Computed values

Within r²SCAN, Si defect model 109115 (atoms added: 1 B and 1 H, atoms removed: 3 Si) is found to have an E_rel (start = 0) of -0.48 eV.